Simulation summary

Q: What does r2SCAN+rVV10 give for LiAuI4 (No. 14)?
A: The elastic constant (C11) is 37.6 GPa, the elastic constant (C12) is 10.0 GPa, the elastic constant (C13) is 11.6 GPa, the elastic constant (C22) is 28.6 GPa, the elastic constant (C23) is 10.3 GPa and the elastic constant (C33) is 26.1 GPa.

Task: estimate the r2SCAN result for Ca6SeS5 (C2/m).
Answer: elastic constant (C11) 113 GPa, elastic constant (C12) 29.8 GPa, elastic constant (C13) 36.3 GPa, elastic constant (C22) 113 GPa, elastic constant (C23) 36.2 GPa and elastic constant (C33) 106 GPa

Task: estimate the r2SCAN result for BaLaB12 (No. 123).
Answer: elastic constant (C11) 452 GPa, elastic constant (C12) 25.0 GPa, elastic constant (C13) 24.3 GPa, elastic constant (C33) 447 GPa, elastic constant (C44) 109 GPa and elastic constant (C66) 109 GPa

Q: What does r2SCAN give for ScPd4Sn (No. 12)?
A: The elastic constant (C46) is -3.6 GPa.

Task: estimate the r2SCAN result for cadmium thiogermanate (No. 9).
Answer: elastic constant (C46) -0.6 GPa

Q: What does r2SCAN give for Cr2C (P-31m)?
A: The elastic constant (C11) is 326 GPa, the elastic constant (C12) is 82.8 GPa, the elastic constant (C13) is 79.6 GPa, the elastic constant (C33) is 284 GPa, the elastic constant (C44) is 134 GPa and the elastic constant (C15) is -13.1 GPa.

Q: What does r2SCAN give for La4Si7 (No. 20)?
A: The elastic constant (C11) is 149 GPa, the elastic constant (C12) is 50.7 GPa, the elastic constant (C13) is 27.0 GPa, the elastic constant (C22) is 128 GPa, the elastic constant (C23) is 54.8 GPa and the elastic constant (C33) is 150 GPa.

Q: What does r2SCAN give for HfZrIn2 (No. 65)?
A: The elastic constant (C44) is 84.2 GPa, the elastic constant (C55) is 35.1 GPa and the elastic constant (C66) is 84.0 GPa.

Task: estimate the r2SCAN result for Sc5Ni (No. 12).
Answer: elastic constant (C11) 123 GPa, elastic constant (C12) 38.9 GPa, elastic constant (C13) 31.7 GPa, elastic constant (C22) 131 GPa, elastic constant (C23) 43.6 GPa and elastic constant (C33) 97.8 GPa

Task: estimate the r2SCAN result for G-phase Zr6Co16Si7.
Answer: elastic constant (C11) 370 GPa, elastic constant (C12) 106 GPa and elastic constant (C44) 111 GPa

Task: estimate the r2SCAN result for MgHf2P3 (P-3m1).
Answer: elastic constant (C11) 217 GPa, elastic constant (C12) 59.2 GPa, elastic constant (C13) 65.7 GPa, elastic constant (C33) 192 GPa, elastic constant (C44) 71.4 GPa and elastic constant (C14) 17.1 GPa

Q: What does r2SCAN+rVV10 give for Pt2CrS6 (No. 12)?
A: The elastic constant (C11) is 55.6 GPa, the elastic constant (C12) is 29.6 GPa, the elastic constant (C13) is 28.6 GPa, the elastic constant (C22) is 146 GPa, the elastic constant (C23) is 50.8 GPa and the elastic constant (C33) is 121 GPa.